Computed values

Task: estimate the r2SCAN result for the (112) surface of Ba3SiO5 (space group I4/mcm) (remark: may be polar).
Answer: surface energy per unit area 1.47 J m-2